Co2AlSi2 (space group P-3m1, No. 164) / hybrid DFT (HSE06) / ΔH_f: -0.36 eV atom⁻¹
Zn2In (space group Pmmn, No. 59) / DFT (PBEsol) / ΔH_f: 0.13 eV atom⁻¹
Au2In2CuSb (space group R3m, No. 160) / DFT (PBEsol) / ΔH_f: -0.05 eV atom⁻¹
YScCdAg (space group P4mm, No. 99) / SCAN+rVV10 (remark: doubtful: it includes the strain energy of another functional's geometry) / ΔH_f: -0.43 eV atom⁻¹
TiAuAl (space group P63/mmc, No. 194) / TPSS / ΔH_f: -0.49 eV atom⁻¹
ordered CdS0.2Te0.8 (space group R3m, No. 160) / DFT (r2SCAN) / ΔH_f: -0.59 eV atom⁻¹
Au2Zn (space group I4/mmm, No. 139) / DFT (PBEsol) / ΔH_f: -0.17 eV atom⁻¹
Hf3SnSe5Te3 (space group P3m1) / DFT-LDA (remark: doubtful: it includes the strain energy of another functional's geometry) / ΔH_f: -0.88 eV atom⁻¹
antiperovskite Sc3BPb / DFT-LDA / ΔH_f: -0.57 eV atom⁻¹
HfZrCB (space group P4/mmm, No. 123) / DFT (r2SCAN) / ΔH_f: -0.76 eV atom⁻¹
NbZnI4 (space group C2/m, No. 12) / rVV10 / ΔH_f: -0.66 eV atom⁻¹
Sn5CdS6 (space group C2/m, No. 12) / revTPSS (remark: doubtful: it includes the strain energy of another functional's geometry) / ΔH_f: -0.47 eV atom⁻¹
ThTeF2 (space group Pmmn) / MS0 / ΔH_f: -2.99 eV atom⁻¹
zirconium disulphide (ZrS2) (space group Pca21, No. 29) / hybrid DFT (HSE06) (remark: doubtful: it includes the strain energy of another functional's geometry) / ΔH_f: -1.62 eV atom⁻¹ [experimental value: ZrS2 (P-3m1): formation enthalpy -135.3 kcal/mol (298 K)]
Pb3Zn2STe4 (space group Cm, No. 8) / vdW-DF3-opt1 (remark: doubtful: it includes the strain energy of another functional's geometry) / ΔH_f: -0.27 eV atom⁻¹
Zn5AuCu2 (space group I4/mmm, No. 139) / DFT (r2SCAN) / ΔH_f: -0.09 eV atom⁻¹